Computed values

formula  symmetry  system  method  result
Co5Ir2  R-3m  -  DFT-LDA  average DOS within approximately ±0.4 eV of the Fermi level 1.415 states/eV per atom; spin polarisation near the Fermi level -20.88 %; maximum local spin moment 1.644 μ_B
Ni7Sn  P-6m2  Pt substituting for Ni (site 1 of 3), 1 in 21  r²SCAN  average DOS within approximately ±0.4 eV of the Fermi level 1.110 states/eV per atom; spin polarisation near the Fermi level -59.94 %; M_tot per cell 10.47 μ_B; maximum local spin moment 0.807 μ_B